First-principles data

| crystal | space group | case | method | remark | result |
|---|---|---|---|---|---|
| polar orthorhombic (Pca21) HfO2 with Gd on 12.5% of the cation sites and F on 6.25% of the anion sites | - | stress-free, one quasi-random Hf28Gd4O60F4 cell, uniform polarization reversal with the polar and spacer layers swapping roles | r2SCAN+rVV10 | this method missed its lab check; another path to the same state is lower; real films switch at far lower fields | intrinsic E_c from the steepest slope of the path (forward) 19.8 MV/cm; homogeneous-switching coercive field from the path's steepest slope, backward 9.1 MV/cm |
| hydrogen interstitial defect in amorphous In-Ga-Sn oxide of metal composition In:Ga:Sn = 4:1:1 | - | mean over sites | DFT-HSE06 | a learned potential made the glass; not checked against measurements; the RPA puts such levels lower in energy; some of its traps are shallow in r2SCAN, and may ionise in a larger cell | (-/+) level's depth below the conduction band minimum -1.06 eV; depth of the ε(+1/-1) transition level below the CBM, after any downhill hop at each charge -1.05 eV |
| non-crystalline In–Ga–Zn oxide with [In]:[Ga]:[Zn] = 2:2:1 | - | O atom (bonded to 2 In and 1 Ga; 3.91 Å from the defect) at interstitial H (charge +1; as a hydroxyl; nearest metals In at 2.7 Å, Zn at 2.9 Å, In at 3.0 Å, Zn at 3.0 Å and In at 3.0 Å) | DFT-r2SCAN | such values missed their lab check; a learned potential made the glass; includes a lasting rearrangement of the glass | ¹⁷O quadrupole coupling C_Q (eQV_zz/h) 5.63 MHz; electric-field-gradient (EFG) asymmetry η 0.50 |
| breakdown of CCCH(O)O already adsorbed on iridium (100) into HCOO* and C2* | - | - | rev-vdW-DF2 | - | d_TS(C–C) of the breaking bond 1.90 Å; magnitude of the imaginary frequency at the transition state in the rigid-slab approximation 365 cm-1; Q_ads^TS (Bader, net) -1.24 e; ΔE_ZPE‡ for the forward reaction -0.07 eV |
| indium gallium zinc oxide | R3m, #160 | Sr substituting for In (Sr_In), ordered model, charge -1, no free-carrier scattering, 1e20 defects/cm³ | r2SCAN + T-matrix and Boltzmann transport | this method missed its lab check on dopants that give free carriers; the defect's scattering is probably a little low; the real, disordered material conducts heat much less well | mean phonon-defect scattering rate τ⁻¹ at a frequency of 0.5 THz 0.0071 ns⁻¹; mean phonon-defect scattering rate τ⁻¹ at a frequency of 1 THz 0.10 ns⁻¹; mean phonon-defect scattering rate τ⁻¹ at a frequency of 1.5 THz 0.51 ns⁻¹; mean phonon-defect scattering rate τ⁻¹ at a frequency of 2 THz 38 ns⁻¹; mean phonon-defect scattering rate τ⁻¹ at a frequency of 3 THz 27 ns⁻¹; mean phonon-defect scattering rate τ⁻¹ at a frequency of 4 THz 12 ns⁻¹ |
| Mo(CH2CHCH2)Cp(CO)2 adsorbed on Mo(321) precovered with 10.8 H per nm² | - | 1.67 nm² cell | rev-vdW-DF2 | an adsorbate's ring lies on the surface, and has nearly left its metal | net atoms-in-molecules (AIM) charge of the adsorbate -2.67 e; work function change upon adsorption, ΔΦ -0.88 eV; highest adsorbate normal-mode frequency (harmonic approximation) 3167 cm-1 |
| gas-phase ScCl3···BBr3 adduct formed prior to ligand exchange to ScBrCl2 and BBr2Cl | - | singlet | r2SCAN-D4//ωB97X-D3(BJ) | not checked against measurements | ΔH(298 K) relative to separated reactants -53.9 kJ/mol |
| gaseous YH(NEtMe)2 | - | name: bis(ethylmethylamido)hydridoyttrium | ωB97M-V without VV10//ωB97X-D3(BJ) | not checked against measurements | average static electronic dipole polarizability 21.3 Å³ |
| amorphous Si3N4 surface with 4.3 NH2 and 4.3 NH groups per nm² | - | C atom (in C11H20O2; bonded to 3 H and C; one of 6 alike) of reacted 2,2,6,6-tetramethyl-3,5-heptanedione (enol) (inserted into a surface Si-N bond), coverage 0.43 per nm² | r2SCAN on r2SCAN+rVV10 geometries | one small patch, and a learned potential made the glass; the surface is metastable, as it has a lower form; other products may be lower | initial-state Bader charge of C (no core hole) -0.01 e; Q_Bader of C (final state, incl. core-hole charge) -1.11 e; number of electrons gained by the adsorbate on core-hole formation from Bader analysis, which overestimates the charge transfer 0.13; CLS_max − CLS_min for C 1s over like atoms (initial state) 0.41 eV |
| formation of 2 OH* from H2O* and O* on the Al/Ru-terminated (110) facet of RuAl | - | - | harmonic transition-state theory on RPBE//rev-vdW-DF2 | - | log10(k_f/s⁻¹) at 200 °C, per site at unit coverages 7.7; log10(k_f/s⁻¹) at 300 °C, per site at unit coverages 8.4; log10(k_f/s⁻¹) at 400 °C, per site at unit coverages 8.9; log10 of the backward rate constant in site⁻¹ s⁻¹ at 300 °C and unit coverages 7.9 |
| reaction H2* + Cl* → HCl* + H* on Ni/Si-terminated NiSi(010) (axes b < a < c) | - | - | harmonic transition-state theory on rev-vdW-DF2 | this method missed its lab check on barriers | log10(k_f/s⁻¹) at 200 °C, per site at unit coverages 3.7; log10(k_f/s⁻¹) at 300 °C, per site at unit coverages 5.2; log10(k_f/s⁻¹) at 400 °C, per site at unit coverages 6.2; log10 of the backward rate constant in site⁻¹ s⁻¹ at 300 °C and unit coverages 10.6 |
| clean tantalum (110) surface | - | ordered monolayer of the amine C10H6F17N (R-NH2 → RNH2*, R = 1H,1H,2H,2H-perfluorodecyl), 2.61 molecules per nm², 1 per cell | rev-vdW-DF2 | - | number of gauche defects in the tails 0 per cell; average number of bonds to the surface 1 per molecule; N(molecule)–Ta(surface) bond length 2.34 Å |
| tantalum carbide | Fm-3m, #225 | vacancy-assisted Bi migration, on Ta's site, paired with a vacancy of Ta | DFT-r2SCAN | this method missed its lab check; a saddle isn't fully relaxed | extrinsic diffusion activation energy (fixed vacancy concentration) 4.80 eV |
| wurtzite aluminum nitride | - | H at an interstitial site paired with Ti substituting for Al (H_i–Ti_Al), charge -2, spin 1, about Cs symmetry, nucleus: Al with 4 N at 1.82 to 1.91 Å, 3.07 Å from the atom with the most spin, mean of 2 alike | r2SCAN on HSE06 geometries | - | ²⁷Al C_Q -4.24 MHz; integrated spin magnetization in the atom's Voronoi volume 0.011 electrons |
| P_Si near the interface of 4H-SiC(11-20) capped with nitrided SiO2 | - | 2.2 Å into the 4H-SiC from interface 1 | TASK | one site in one model; shallow levels aren't counted | most stable charge state from the VBM to the CBM of 4H-SiC 1 e |
| tetragonal strontium titanate | - | Mn substituting for Ti (Mn_Ti), charge -1, spin 2, about C1 symmetry, nucleus: Ti with 6 O at 1.80 to 2.05 Å, 3.89 Å from the atom with the most spin | r2SCAN on HSE06 geometries | hardly checked against measurements for such a metal; some of the distortion may be the host's own; in a test radical the isotropic part was over 25% off the all-electron value | isotropic HFCC of titanium-47 -0.99 MHz; axial component of the ⁴⁷Ti hyperfine tensor, (A∥ − a_iso)/2 -0.24 MHz |
| (0001) surface of α (corundum, R-3c) Ga2O3 | - | with water at a chemical potential of -1.0 eV from a free molecule's energy at 0 K, lowest termination found | r2SCAN+rVV10 | not checked against measurements | surface water coverage 9.3 H2O per nm² |
| N_O near the a-Al2O3/a-InGa3Zn2O8 interface | - | 1.8 Å into the amorphous Al2O3 from interface 1, at a site bonded to 2 Al + 1 Ga | DFT-HSE06 | one site in one model | M_tot (spin) for charge state +3 0.00 μ_B; minimum bond length at the N atom (N–O bond), charge state +3 1.206 Å; IAO charge of the N atom, charge state +3 -0.08 e |
| monolayer HfSSe on monolayer GaSe, S-Hf-Se from the bottom, in AbbA AcB stacking | - | sites lettered from the bottom, anions in capitals, strained to a common lattice | r2SCAN+rVV10 | not checked against measurements | ΔE vs. AbbA BaC stacking 61.04 meV per unit cell; vertical separation between the closest atomic planes of neighboring layers 3.768 Å; electrostatic potential offset between vacuum plateaus (top minus bottom) -141.3 mV |
| theta-alumina | C2/m, #12 | Al vacancy paired with N substituting for O (V_Al–N_O), charge -3, spin 1/2, on the Al site with 4 O at a mean 1.77 Å and the O site with 3 Al at a mean 1.83 Å, about Cs symmetry, nucleus: N with 2 Al at 1.92 Å, part of the defect and with the most spin | DFT-HSE06 | - | integrated p spin density inside the atomic PAW sphere 0.565 electrons |
| tetragonal germanium dioxide | - | O vacancy paired with Ga substituting for Ge (V_O–Ga_Ge), charge 0, spin 1/2, about Cs symmetry, nucleus: Ga with 5 O at 1.86 to 1.95 Å, part of the defect, 2.95 Å from the atom with the most spin | r2SCAN on HSE06 geometries | this charge is never the stable one; the isotropic part lacks core polarization; in a test radical the isotropic part was over 25% off the all-electron value | ⁶⁹Ga isotropic hyperfine coupling 169 MHz; axial hyperfine coupling constant b of ⁶⁹Ga (with A∥ = a + 2b) 9.51 MHz |
| the gas-phase protolysis Ti(OH)Cl3 + H2O → Ti(OH)2Cl2 + HCl | - | - | CCSD(T)//ωB97X-D3(BJ) | the same calculation in ωB97M-V missed its lab check on activation energies; its basis overbinds saddles with such heavy atoms, so the barrier is probably too low | enthalpy of activation at 298 K (singlet pathway, from separated reactants) 37.8 kJ/mol |
| Nb4N3 | I4/mmm, #139 | vacancy-assisted vanadium migration, on Nb's site, paired with a vacancy of Nb | RPBE on r2SCAN geometries | - | magnetic moment of V at the transition state 0.34 μ_B |
| GaP:Se (F-43m, N_Se = 7.7×10²⁰ cm⁻³, 3.12% of P sites) | - | periodic array of neutral dopants, at the undoped r2SCAN lattice, no spin-orbit coupling | HSE06 on r2SCAN geometries | this method missed its lab check; the sampled k-points may miss some valleys | E_F − E_VBM 2.468 eV; electron optical effective mass 0.406 mₑ; ħω_p 1.62 eV |
| tetragonal (P42/nmc) Hf0.25Zr0.75O2 with Sc on 12.5% of the cation sites and compensating vacancies on 3.12% of the O sites | - | stress-free, one quasi-random Zr21Hf7Sc4O62 cell | DFT-PBEsol | not checked against measurements | mean electronic dielectric constant 5.41 |
| 4H-silicon carbide | - | Ti substituting for Si paired with O substituting for C (Ti_Si–O_C), 4H polytype, charge -1, spin 1/2, on the hexagonal site of C and the quasi-cubic site of Si, about Cs symmetry, nucleus: Si with 4 C at 1.84 to 1.91 Å, 3.34 Å from the atom with the most spin, mean of 2 alike | DFT-HSE06 | - | integrated spin magnetization in the atom's Voronoi volume 0.006 electrons; atomic s spin population ρ_s (PAW sphere) 0.002 electrons; integrated p spin density inside the atomic PAW sphere 0.001 electrons; d-orbital spin population in the atom's PAW sphere 0.001 electrons |
| HfI4 + Ga(CH3)3 → Hf(CH3)I3 + Ga(CH3)2I (gas-phase ligand exchange) | - | - | collision-limit rate theory on r2SCAN-D4//ωB97X-D3(BJ) | not checked against measurements; no saddle was found, and the real rate may be far lower | common logarithm of an upper bound on the second-order rate coefficient in cm³ molecule⁻¹ s⁻¹ at 100 °C in the infinite-pressure limit -10.2; common logarithm of an upper bound on the second-order rate coefficient in cm³ molecule⁻¹ s⁻¹ at 200 °C in the infinite-pressure limit -9.9; common logarithm of an upper bound on the second-order rate coefficient in cm³ molecule⁻¹ s⁻¹ at 300 °C in the infinite-pressure limit -9.7; common logarithm of an upper bound on the second-order rate coefficient in cm³ molecule⁻¹ s⁻¹ at 400 °C in the infinite-pressure limit -9.6 |
| clean (-111) facet of m-HfO2 | - | etch step *HfCl + HCl(g) → *HfCl-Cl + H (on 1 O), where Cl is shared with Hf (HCl splitting its H-Cl bond; once the site has reacted with 1 HCl), 1.31 nm² cell | ωB97M-V//r2SCAN+rVV10 | not checked against measurements; other bonds change too; the product isn't quite the equation's | reaction energy relative to the separated reactants -1.10 eV |
| W in place of one Ni atom 1.4 Å below the Al-terminated NiAl(100) surface | - | - | rev-vdW-DF2 | - | z(W) − z(top atoms of clean surface) -1.15 Å; off-site displacement of W 0.21 Å; W–Al NN distance 2.52 Å; W–Ni NN distance 2.93 Å; Bader charge on W -2.68 e; maximum host-atom displacement Δr_max 0.19 Å |
| α-cristobalite SiO2(101) with 4.9 NH2 per nm² | - | etch step (*O)2SiF2 + HCl(g) → (*O)SiClF2 + *OH (HCl breaking the Si-O back bond; once the site has reacted with 1 HF), 1.63 nm² cell | rev-vdW-DF2//r2SCAN+rVV10 | r2SCAN+rVV10 missed its lab check on barriers; the surface is metastable, as it has a lower form | transition-state energy minus the sum of the isolated reactant energies 0.91 eV; reverse barrier from an intermediate 0.59 eV |
| zirconium diboride | P6/mmm, #191 | vacancy-assisted Pt migration, on Zr's site, paired with a vacancy of Zr | optB86b-vdW on r2SCAN geometries | the same calculation in r2SCAN missed its lab check; may not be converged with the cell's size; an upper bound | extrinsic diffusion activation energy (fixed vacancy concentration) 4.00 eV |
| the reaction Hf(NH3)I4* → Hf(NH3)I3* + I* on Hf/N-terminated HfN(100) | - | - | harmonic transition-state theory on RPBE//rev-vdW-DF2 | - | lg(k_fwd/s⁻¹) at 200 °C 7.6; lg(k_fwd/s⁻¹) at 300 °C 8.4; lg(k_fwd/s⁻¹) at 400 °C 9.0; log10 of the backward rate constant in site⁻¹ s⁻¹ at 300 °C and unit coverages 8.6 |